Computed values

r²SCAN+rVV10 with HSE06 band edges gives NdN(100) on top of KCl(100) (remark: 4f levels left out) a valence offset (film less substrate) of 4.80 eV and a conduction offset (film less substrate) of -1.30 eV.
r²SCAN+rVV10 with HSE06 band edges predicts that MgTe2O5(110) on top of MoSe2(0001) has a valence offset (film less substrate) of -0.608 eV and a conduction offset (film less substrate) of 1.26 eV.
r²SCAN+rVV10 predicts that TiN(001) on WC-ended W2C(110) (ζ-Fe2N structure) has a work of separation of 2.64 J/m², a work of adhesion (at most twice the metal's surface energy) of 2.64 J/m², a contact angle of 61.3 degrees and a spacing of 1.99 Å.
r²SCAN+rVV10 gives YCuS2(100)/MgF2(110) a work of separation of 1.12 J/m², a shortest distance across of 2.31 Å and an interface dipole of 0.146 eV.
r²SCAN+rVV10 predicts that the NbFeTe3 homobilayer has a normal stiffness of 48.2 GPa/nm, a shear stiffness of 22.6 GPa/nm and a gap between the layers' outermost nuclei of 2.67 Å.
r²SCAN+rVV10 predicts that Pnma IrGe(011) on I4/mmm KAgO(110) has a shortest distance across of 1.84 Å and an interface dipole of 3.22 eV.
r²SCAN+rVV10 gives La2O2Se(0001)/MgO(100) a work of separation of 0.651 J/m², a shortest distance across of 2.17 Å and an interface dipole of -0.0463 eV.
r2SCAN predicts that Co3Ni (P63/mmc) has a shear modulus of 115 GPa and a Young's modulus of 294 GPa.
r²SCAN+rVV10 with HSE06 band edges gives Ba2ZnN2(101) on top of Pr2O2Te(101), lattice match 2 (remark: 4f levels left out) a valence offset (film less substrate) of -0.00455 eV and a conduction offset (film less substrate) of -1.07 eV.
r2SCAN gives a film of PtSi on AlP(001) an interface energy of 0.650 J/m².
r²SCAN+rVV10 gives Pmmn Ag3Sn(001) on Fddd TiSi2(111), fit 2 a work of separation of 1.43 J/m², a shortest distance across of 2.55 Å and a contact potential of -0.177 eV.
r²SCAN+rVV10 with HSE06 band edges predicts that P63/m Si3N4(11-20) on P21/c SrNb2O6(101) has a valence offset (film less substrate) of -0.953 eV and a conduction offset (film less substrate) of 0.327 eV.
r²SCAN+rVV10 with HSE06 band edges predicts that Cu(111) deposited on Ag2MoO4(110) (remark: this method failed a lab check: a barrier's change between two metals on one substrate) has an electron barrier of 1.63 eV and a hole barrier of 1.86 eV.
r²SCAN+rVV10 with HSE06 band edges predicts that P-4m2 AlInAs2(001) [zincblende (100)] on Fm-3m MgO(100) has a valence offset (film less substrate) of 2.67 eV and a conduction offset (film less substrate) of -2.63 eV.
r²SCAN+rVV10 predicts that 4H SiC(10-10)/ScAlN2(100) [wurtzite (11-20)] has a work of separation of 2.84 J/m², a shortest distance across of 1.55 Å and an interface dipole of 0.397 eV.
r²SCAN+rVV10 with HSE06 band edges gives R-3m LiRhO2(10-14) on Fm-3m NaCl(110) a valence offset (film less substrate) of 2.52 eV and a conduction offset (film less substrate) of -0.786 eV.